First-principles data

Task: estimate the PET-MAD-S 1.6+D3(BJ) (machine-learned potential) result for CaSrF₂I₂ (R3̄m).
Answer: ΔH_f -3.05 eV atom⁻¹

Q: What does MACE-MPA-0 (machine-learned potential) give for LaSbRu₂O₆ (R3) (remark: without LO-TO splitting)?
A: The ω_max(Γ) is 489 cm⁻¹.

Q: What does DFT-PBEsol give for Fe₃Co₃Zn₂C₂ (P4mm) (+1% biaxial strain in the (001) plane)?
A: The lattice constant a is 3.743 Å, the c lattice constant is 7.383 Å, the theoretical density is 8.012 g/cm3, the mean nearest-neighbour distance is 2.005 Å, the distance from carbon to the closest atom in its first coordination shell is 1.835 Å and the distance from C to its farthest first-shell neighbor is 1.872 Å.

Task: estimate the MACE-MPA-0 (machine-learned potential) result for YAl₃O₆ (C2/m) (+1.5% biaxial strain in the (001) plane).
Answer: strain energy 5.285 meV/atom and ⟨σ_∥⟩ (tension positive) 4.767 GPa

Q: What does DFT (LDA) give for GaAlNP (R3m)?
A: The cell volume per atom is 15.1 A^3/atom.

Q: What does DFT (LDA) give for In3GaTe4 (P3m1) (+1% biaxial strain in the (0001) plane)?
A: The cell volume per atom is 33.6 A^3/atom.

Task: estimate the rVV10 result for Pb2SSe (Pmm2) (at 1.5 GPa).
Answer: theoretical density 7.745 g/cm3, mean nearest-neighbour distance 3.038 Å and minimum distance from Pb to any other atom 3.038 Å

Q: What does DFT-PBE give for Cs₂KAsI₆ (Fm3̄m) (remark: doubtful)?
A: The harmonic mean of the directional hole effective masses is 1.261 m_0.

Task: estimate the DFT-PBE result for CdTe (-1.2% uniaxial strain along [110]).
Answer: harmonic mean of the directional hole effective masses 0.152 m_0, strain energy 0.684 meV/atom and uniaxial stress σ (positive in tension) -0.470 GPa
In the lab, unstrained CdTe (F-43m) shows a hole mass of 0.72 m_e.

Task: estimate the DFT-PBE result for RuIrNiCu (Pmm2) (-0.5% uniaxial strain along [100]).
Answer: cell volume per atom 12.9 A^3/atom

Task: estimate the PET-OMat-S (machine-learned potential) result for Ta2CrCN2 (P-6m2).
Answer: compression modulus 277 GPa

Q: What does HSE06@PBE give for MgCd₂ZnO₄ (P3m1)?
A: The computed smallest direct gap is 1.767 eV.

Task: estimate the PET-OMat-S (machine-learned potential) result for Co₂GaAl (P4/mmm) (+3% uniaxial strain along [110]) (remark: without LO-TO splitting).
Answer: ω_max(Γ) 347 cm⁻¹

Task: estimate the LDA (VWN) result for ZrCo₆Ge₄Si₂ (P6̄m2).
Answer: density of states N(E) averaged over approximately E_F ± 0.4 eV 0.706 states/eV per atom

Task: estimate the MACE-MPA-0 (machine-learned potential) result for YLaAl₂O₆ (R3).
Answer: C44 41.20 GPa, polycrystalline Poisson's ratio ν (Hill average) 0.312, polycrystalline longitudinal sound velocity 6.786 km s⁻¹, polycrystalline shear wave velocity 3.546 km s⁻¹ and elastic Debye temperature θ_D 515.2 K

Q: What does DFT-PBE give for SiGe₇ (Amm2)?
A: The lattice constant a is 4.056 Å, the cell length b is 8.106 Å, the c lattice constant is 11.43 Å, the theoretical density is 4.740 g/cm3, the mean nearest-neighbour distance is 2.465 Å and the distance from germanium to the closest atom in its first coordination shell is 2.446 Å.

Q: What does MACE-MPA-0 (machine-learned potential) give for Hf₂TiWO₈ (Pmmm)?
A: The cell volume per atom is 12.2 A^3/atom.

Q: What does DFT-PBEsol give for TaNbC₂ (P6̄m2)?
A: The theoretical density is 10.90 g/cm3, the mean nearest-neighbour distance is 2.256 Å, the lattice constant a is 3.028 Å, the c lattice constant is 5.713 Å and the average C-site bond length (6 nearest neighbors) is 2.258 Å.

Task: estimate the DFT-PBEsol result for BaHfO₂S (P4/mmm).
Answer: theoretical density 7.112 g/cm3, mean nearest-neighbour distance 2.358 Å, lattice constant a 4.204 Å, c lattice constant 5.018 Å and average Hf-site bond length (4 nearest neighbors) 2.102 Å

Q: What does DFT-PBE give for w-BN (-0.75% biaxial strain in the (0001) plane)?
A: The strain energy is 2.616 meV/atom and the ⟨σ_∥⟩ (tension positive) is -8.100 GPa.

Q: What does DFT-PBE give for TiSiO4 (Cmmm) (-0.8% biaxial strain in the (001) plane)?
A: The cell volume per atom is 9.3 A^3/atom.

Task: estimate the MACE-MPA-0 (machine-learned potential) result for In₆P₅As (P3m1).
Answer: lowest optical-branch frequency at the BZ center (negative for an imaginary mode) 31.77 cm⁻¹

Task: estimate the PET-OMAD-S (machine-learned potential) result for Cu2O (R-3m) (+1.2% uniaxial strain along [1-100]).
Answer: lowest optical-branch frequency at the BZ center (negative for an imaginary mode) 90.63 cm⁻¹

Q: What does DFT-PBEsol give for PbZrO₃ (P4mm) (on the lattice of PbTiO3)?
A: The compression modulus is 218 GPa.
Measurements on PbZrO3 (orthorhombic (I), Pbam) find a bulk modulus of 154 GPa (Birch-Murnaghan fit with K' fixed at 4, high-pressure X-ray diffraction).